| crystal | symmetry | case | method | remark | result |
|---|---|---|---|---|---|
| Si | - | vacancy–H defect pair (V_Si–H_i), charge 0, spin 1/2, about Cs symmetry, nucleus: Si with 4 Si at 2.35 to 2.36 Å, 3.81 Å from the atom with the most spin, mean of 2 alike | DFT-HSE06 | - | net spin on the atom (in its Voronoi cell) 0.037 electrons; net s spin on the atom (in its PAW sphere) 0.003 electrons; net p spin on the atom (in its PAW sphere) 0.013 electrons; net d spin on the atom (in its PAW sphere) 0.001 electrons |
| monoclinic HfO2 | No. 14 | N–Si defect pair (N_O–Si_Hf), charge +2, spin 1/2, on the O site with 3 Hf at a mean 2.08 Å, about C1 symmetry, nucleus: Hf with 7 O at 2.03 to 2.28 Å, 4.37 Å from the atom with the most spin | DD-PBE0 on HSE06 geometries | - | net spin on the atom (in its Voronoi cell) 0.003 electrons |
| low quartz (SiO2) | - | C–Mg defect pair (C_O–Mg_Si), charge 0, spin 1, about C1 symmetry, nucleus: C with 1 O at 1.35 Å and 1 Si at 1.84 Å, part of the defect and with the most spin | r2SCAN on HSE06 geometries | the ground state is unsure | net spin on the atom (in its Voronoi cell) 1.567 electrons |
| zinc-blende SiGe | - | Ge vacancy, an ordered alloy, charge -3, spin 1/2, about C2v symmetry, nucleus: Ge with 4 Si at 2.41 to 2.46 Å, 4.35 Å from the atom with the most spin, mean of 4 alike | DD-PBE0 on HSE06 geometries | a lower, rearranged state exists; the state is in doubt | net spin on the atom (in its Voronoi cell) 0.012 electrons |
| 3C-SiC | No. 216 | N interstitial defect, 3C polytype, charge 0, spin 1/2, about C2v symmetry, nucleus: Si with 4 C at 1.88 to 1.89 Å, 3.1 Å from the atom with the most spin, mean of 2 alike | PBEsol on HSE06 geometries | - | net spin on the atom (in its Voronoi cell) 0.001 electrons |
| β-Si3N4 | P63/m | As on N's site, charge -3, spin 1/2, on the N site with 3 Si at a mean 1.74 Å, about C1 symmetry, nucleus: Si with 3 N at 1.86 to 1.88 Å, 2.67 Å from the atom with the most spin | DD-PBE0 on HSE06 geometries | this charge is never the stable one | net spin on the atom (in its Voronoi cell) 0.115 electrons |